Ni2P2Zr in I4/mmm, (100) plane strained biaxially by -0.5% by HSE06 hybrid DFT → density of states within about 0.2 eV of the Fermi level 0.171 states/eV per atom, energy relative to the unstrained cell 0.749 meV/atom, mean in-plane stress, positive in tension -1.925 GPa
SeTeZr in P-3m1 by HISS → density of states within about 0.2 eV of the Fermi level 0.157 states/eV per atom
CuPt2W in P4/mmm by r2SCAN+SOC → density of states within about 0.2 eV of the Fermi level 0.428 states/eV per atom, mean Fermi velocity 5.519 10⁵ m/s
AuNi2Sn in Cmcm by DFT (PBEsol) → density of states within about 0.2 eV of the Fermi level 0.549 states/eV per atom, shear modulus (Hill average) 36.04 GPa, Young's modulus (Hill average) 101.0 GPa, Poisson's ratio (Hill average) 0.402, longitudinal speed of sound in a polycrystal 4.167 km/s, transverse speed of sound in a polycrystal 1.690 km/s
WC-type NNb by optB88-vdW → density of states within about 0.2 eV of the Fermi level 0.128 states/eV per atom
FeMn2Ti3 in P4/mmm, (001) plane strained biaxially by +3% by PBEsol+SOC → density of states within about 0.2 eV of the Fermi level 0.820 states/eV per atom, largest spin moment on one atom 0.853 μB, largest orbital moment on one atom, in size 0.012 μB
Sn5Pb2Si3 in R3m by HSE06 hybrid DFT → density of states within about 0.2 eV of the Fermi level 0.265 states/eV per atom
Pt3S2Se2Te2 in P3m1 by BEEF-vdW → density of states within about 0.2 eV of the Fermi level 0.353 states/eV per atom
Mo7Ta in I4/mmm by WC → density of states within about 0.2 eV of the Fermi level 0.556 states/eV per atom
AlCu2Ta in Fm-3m by vdW-DF3-opt2 (remark: doubtful) → density of states within about 0.2 eV of the Fermi level 0.579 states/eV per atom
GeNi2Sc2 in Immm, (010) biaxial strain, ε_∥ = +3%, ε_⊥ = 0 by r2SCAN meta-GGA → density of states within about 0.2 eV of the Fermi level 0.684 states/eV per atom, energy relative to the unstrained cell 23.41 meV/atom, mean in-plane stress, positive in tension 7.454 GPa
MoTa7 in Cmmm, (010) plane strained biaxially by -2.4% by rev-vdW-DF2 → density of states within about 0.2 eV of the Fermi level 1.189 states/eV per atom
Al2Co5 in R-3m by DFT (PBEsol) → density of states within about 0.2 eV of the Fermi level 1.257 states/eV per atom, spin polarisation near the Fermi level -70.14 %, shear modulus (Hill average) 66.24 GPa, Young's modulus (Hill average) 178.8 GPa, elastic constant C11 348.0 GPa, elastic constant C12 144.1 GPa
MgNi2Ga in P4/mmm, on the lattice of MgPd2Ga by DFT (PBEsol) → density of states within about 0.2 eV of the Fermi level 0.658 states/eV per atom, mean Fermi velocity 4.260 10⁵ m/s, largest spin moment on one atom 0.000 μB
B4NbTa2Zr in Pmm2 by rMGGAC → density of states within about 0.2 eV of the Fermi level 0.219 states/eV per atom
AgPd in C2/m by r2SCAN+D3(BJ) → density of states within about 0.2 eV of the Fermi level 0.443 states/eV per atom, mean Fermi velocity 5.324 10⁵ m/s